Ir2Rh (P-3m1)
functional: vdW-DF
density of states within about 0.2 eV of the Fermi level: 1.168 states/eV per atom
mean Fermi velocity: 5.576 10⁵ m/s

Ba1 N3 V1(100) (Cmcm, No. 63), 4.2 Å film
functional: r²SCAN
remark: doubtful: the average over energy may be far from the value at the Fermi level itself, and can even change the other way
density of states within about 0.2 eV of the Fermi level: 0.246 states/eV per atom

Ba3 Ge4(010) (Immm, No. 71), 10.0 Å film
functional: HSE
density of states within about 0.2 eV of the Fermi level: 0.363 states/eV per atom

Fe1 Li1 N1 (Pmn2_1, No. 31)
functional: GGA-PBEsol
density of states within about 0.2 eV of the Fermi level: 0.374 states/eV per atom

Al1 Cr1(100) (P4/nmm, No. 129), 11.9 Å film
functional: HSEsol
density of states within about 0.2 eV of the Fermi level: 0.413 states/eV per atom

RhPt2B (Pmmn), (100) surface, 6.9 Å film
functional: HSE
density of states within about 0.2 eV of the Fermi level: 0.521 states/eV per atom

Cu2 In1 Si1 (P2_1/m, No. 11)
functional: r²SCAN
density of states within about 0.2 eV of the Fermi level: 0.274 states/eV per atom

Nb3 Se8 W1 (Cm, No. 8), ultrathin sheet, 2 layers
functional: OFR2
density of states within about 0.2 eV of the Fermi level: 0.539 states/eV per atom

Al4 Ta2 Zr1(101) (I4/mmm, No. 139), 8.4 Å film
functional: mTASK
density of states within about 0.2 eV of the Fermi level: 0.534 states/eV per atom

Hf1 N1 Ti2(100) (Cmmm, No. 65), 11.4 Å film
functional: HSE
density of states within about 0.2 eV of the Fermi level: 0.378 states/eV per atom

Co1 P1 Pd1(100) (P4/nmm, No. 129), 5.3 Å film
functional: optB88-vdW
density of states within about 0.2 eV of the Fermi level: 0.551 states/eV per atom

FeIr2 (C2/m), (100) surface, 9.3 Å film
functional: HSE
remark: not the ground state
density of states within about 0.2 eV of the Fermi level: 0.500 states/eV per atom
spin polarisation near the Fermi level: -15.11 %
largest spin moment on one atom: 3.607 μB

Au3Cu2, (001) film, about 13 Å thick ({111} on the underlying tetragonal axes), with Ag for the outermost Au
functional: r²SCAN
remark: doubtful
density of states within about 0.2 eV of the Fermi level: 0.304 states/eV per atom

ZrAu2, (110) film, about 10 Å thick
functional: r²SCAN
density of states within about 0.2 eV of the Fermi level: 0.416 states/eV per atom

VNi2Ga (Fm-3m)
functional: r²SCAN
density of states within about 0.2 eV of the Fermi level: 0.778 states/eV per atom
mean Fermi velocity: 2.621 10⁵ m/s

Rh2 Sc1 Zr1(110) (Fm-3m, No. 225), 6.8 Å film
functional: HSEsol
density of states within about 0.2 eV of the Fermi level: 0.590 states/eV per atom

Mo3 Ti4 (R-3m, No. 166)
functional: GGA-PBEsol
density of states within about 0.2 eV of the Fermi level: 1.654 states/eV per atom
shear modulus (Hill average): 41.25 GPa
Young's modulus (Hill average): 114.8 GPa
elastic constant C11: 233.9 GPa
elastic constant C12: 160.5 GPa
elastic constant C13: 147.9 GPa

Ag3 Ni3 Sn2(11-20) (R-3m, No. 166), 4.3 Å film
functional: GGA-PBEsol
density of states within about 0.2 eV of the Fermi level: 0.736 states/eV per atom

Hf2 Mo3 N6 Zr1(10-10) (P-62m, No. 189), 4.4 Å film
functional: vdW-DF-C09
density of states within about 0.2 eV of the Fermi level: 0.679 states/eV per atom

In1 Ni3(100) (I4/mmm, No. 139), 3.8 Å film
functional: BEEF-vdW
density of states within about 0.2 eV of the Fermi level: 1.372 states/eV per atom
spin polarisation near the Fermi level: -49.16 %
largest spin moment on one atom: 0.524 μB

Co2 Rb1 Se2(101) (I4/mmm, No. 139), 3.7 Å film
functional: GGA-PBEsol
density of states within about 0.2 eV of the Fermi level: 1.039 states/eV per atom
spin polarisation near the Fermi level: -42.44 %
largest spin moment on one atom: 1.079 μB

Au2 N1 Sr4(100) (I4/mmm, No. 139), 7.6 Å film
functional: r²SCAN
density of states within about 0.2 eV of the Fermi level: 0.557 states/eV per atom

As2 La1 Pd7 (I4/mmm, No. 139)
functional: GGA-PBEsol
density of states within about 0.2 eV of the Fermi level: 0.457 states/eV per atom
shear modulus (Hill average): 36.38 GPa
Young's modulus (Hill average): 100.7 GPa
elastic constant C11: 190.9 GPa
elastic constant C12: 126.9 GPa
elastic constant C13: 114.2 GPa

Sc3Ir2Zn (P4/mmm), (101) surface, 12.1 Å film
functional: HSE12
density of states within about 0.2 eV of the Fermi level: 0.352 states/eV per atom

Cu3Au-type MgPt3(111), 4.5 Å film
functional: HSE
remark: doubtful
density of states within about 0.2 eV of the Fermi level: 0.621 states/eV per atom

PtAl2 (platinum dialuminide), thin (311)-oriented layer, about 7 Å thick, with Ni for the outermost Al
functional: r²SCAN
density of states within about 0.2 eV of the Fermi level: 0.411 states/eV per atom

Cr4 V3 (R3m, No. 160)
functional: GGA-PBEsol
density of states within about 0.2 eV of the Fermi level: 0.671 states/eV per atom
shear modulus (Hill average): 87.44 GPa
Young's modulus (Hill average): 234.5 GPa
elastic constant C11: 349.5 GPa
elastic constant C12: 179.3 GPa
elastic constant C13: 205.9 GPa

SrCa4Mg (P4/mmm), (101) surface, 11.6 Å film
functional: r2SCAN+SOC
density of states within about 0.2 eV of the Fermi level: 1.135 states/eV per atom

Ti6NO (P-31c), (10-10) surface, 8.9 Å film
functional: r²SCAN
density of states within about 0.2 eV of the Fermi level: 0.724 states/eV per atom

Mo1 V8(100) (I4/mmm, No. 139), 4.5 Å film
functional: r²SCAN
density of states within about 0.2 eV of the Fermi level: 0.888 states/eV per atom

Al3 Co4 Fe1(110) (P4/mmm, No. 123), 4.0 Å film
functional: HSE
density of states within about 0.2 eV of the Fermi level: 0.275 states/eV per atom
spin polarisation near the Fermi level: 15.03 %
largest spin moment on one atom: 3.286 μB

Cu2 V1(101) (I4/mmm, No. 139), 9.8 Å film
functional: AM05
density of states within about 0.2 eV of the Fermi level: 0.936 states/eV per atom